Simulation summary

formula & space group & theory & energy of formation [eV per atom] \\
\hline
MgPo & F-43m & GGA-PBEsol & -0.56 \\